First-principles data

Q: What does r²SCAN+rVV10 with HSE06 band edges give for cesium sulfide (001)/Si<sub>3</sub>Ge(210) [diamond structure (310)]?
A: The valence offset (film less substrate) is -1.20 eV and the conduction offset (film less substrate) is 1.19 eV.

Task: estimate the r²SCAN+rVV10 with HSE06 band edges result for strontium telluride (100)/copper(I) chloride (100).
Answer: valence offset (film less substrate) 0.01 eV and conduction offset (film less substrate) -0.15 eV

Task: estimate the DFT-HSE06 result for copper aluminum diselenide (101)/silver gallium sulfide (101), coincidence cell 3 (remark: this method missed its lab check).
Answer: valence offset (film less substrate) 0.45 eV and conduction offset (film less substrate) 0.48 eV

Q: What does r²SCAN+rVV10 with dielectric-dependent hybrid r²SCAN band edges give for zinc tin phosphide (110)/AlInP<sub>2</sub>(100) [zincblende (110)] (remark: not checked against measurements)?
A: The valence offset (film less substrate) is 0.37 eV and the conduction offset (film less substrate) is -0.22 eV.

Q: What does r²SCAN+rVV10 with HSE06 band edges give for C2/c PrNbO4(110) on Fm-3m CdO(100) (remark: 4f levels left out)?
A: The valence offset (film less substrate) is -0.86 eV and the conduction offset (film less substrate) is 3.50 eV.

Task: estimate the r²SCAN+rVV10 with HSE06 band edges result for zirconium oxysulfide (110)/zirconium molybdate (001).
Answer: valence offset (film less substrate) 2.55 eV and conduction offset (film less substrate) 1.70 eV

Q: What does r²SCAN+rVV10 with HSE06 band edges give for P63mc InN(11-20) on Ibam Ba2ZnSb2(110)?
A: The valence offset (film less substrate) is -1.33 eV and the conduction offset (film less substrate) is -1.26 eV.

Q: What does r²SCAN+rVV10 with HSE06 band edges give for calcium tungstate (001)/Si<sub>3</sub>Ge(112) [diamond structure (110)]?
A: The valence offset (film less substrate) is -4.70 eV and the conduction offset (film less substrate) is 0.06 eV.

Q: What does r²SCAN+rVV10 with HSE06 band edges give for BBO(11-20)/Bi<sub>2</sub>Te<sub>2</sub>S(0001)?
A: The valence offset (film less substrate) is -1.99 eV.

Q: What does r²SCAN+rVV10 with HSE06 band edges give for F-43m GaSb(110) on R-3m RbLaSe2(10-14)?
A: The valence offset (film less substrate) is 1.41 eV and the conduction offset (film less substrate) is -0.85 eV.

Q: What does r²SCAN+rVV10 with HSE06 band edges give for calcium fluoride (110)/SrBi<sub>2</sub>O<sub>4</sub>(100)?
A: The valence offset (film less substrate) is -3.14 eV and the conduction offset (film less substrate) is 2.82 eV.

Task: estimate the r²SCAN+rVV10 with dielectric-dependent hybrid r²SCAN band edges result for indium arsenide (110)/aluminum antimonide (110).
Answer: valence offset (film less substrate) -0.14 eV
In experiments on the interface of AlSb with InAs, the valence band offset is 0.13 eV (AlSb's edge is the higher, (001) face).

Task: estimate the r²SCAN+rVV10 with HSE06 band edges result for P-4m2 AlInP2(100) [zincblende (110)] on P41212 SiO2(100).
Answer: valence offset (film less substrate) 2.83 eV and conduction offset (film less substrate) -2.54 eV

Task: estimate the r²SCAN+rVV10 with HSE06 band edges result for Fm-3m PbS(100) on Pnma GaO2H(100).
Answer: valence offset (film less substrate) 4.32 eV

Q: What does r²SCAN+rVV10 with HSE06 band edges give for silver indium telluride (001)/silver iodide (100), coincidence cell 2 (remark: not checked against measurements)?
A: The valence offset (film less substrate) is 0.38 eV and the conduction offset (film less substrate) is -1.10 eV.

Task: estimate the r²SCAN+rVV10 with HSE06 band edges result for F-43m YPtSb(110) on I4mm Pb2ZrTiO6(100) [perovskite (110)].
Answer: valence offset (film less substrate) 2.90 eV

Task: estimate the r²SCAN+rVV10 with HSE06 band edges result for Fm-3m Rb2S(111) on C2/m ZnV2O6(201).
Answer: valence offset (film less substrate) 2.66 eV and conduction offset (film less substrate) 2.04 eV

Q: What does r²SCAN+rVV10 with dielectric-dependent hybrid r²SCAN band edges give for P-4m2 AlInAs2(100) [zincblende (110)] on I-42d ZnSnAs2(110) (remark: not checked against measurements)?
A: The valence offset (film less substrate) is -0.37 eV and the conduction offset (film less substrate) is 0.60 eV.

Task: estimate the r²SCAN+rVV10 with HSE06 band edges result for Cmcm MgTi2O5(110) on P63mc AlN(11-20).
Answer: valence offset (film less substrate) -1.67 eV and conduction offset (film less substrate) -2.86 eV

Q: What does r²SCAN+rVV10 with HSE06 band edges give for yttrium nitride (100)/c-BN(110)?
A: The valence offset (film less substrate) is 1.34 eV and the conduction offset (film less substrate) is -3.39 eV.

Q: What does DFT-HSE06 give for zinc germanium arsenide (100)/zinc tin phosphide (100), coincidence cell 2 (remark: not checked against measurements)?
A: The valence offset (film less substrate) is 0.41 eV and the conduction offset (film less substrate) is -0.26 eV.

Q: What does r²SCAN+rVV10 with HSE06 band edges give for I-43d Bi4Si3O12(110) on Pca21 ZrO2(110)?
A: The valence offset (film less substrate) is 1.45 eV.

Task: estimate the r²SCAN+rVV10 with HSE06 band edges result for germanium monosulfide (100)/cubic cadmium selenide (110).
Answer: valence offset (film less substrate) 0.84 eV and conduction offset (film less substrate) 1.14 eV

Task: estimate the r²SCAN+rVV10 with HSE06 band edges result for yttrium fluoride (010)/copper indium sulfide (110).
Answer: valence offset (film less substrate) -5.35 eV and conduction offset (film less substrate) 3.78 eV